First-principles data

TaNb3As2N2 in Cm, at 1.5 GPa
functional: r2SCAN
V/N: 14.0 Å³ per atom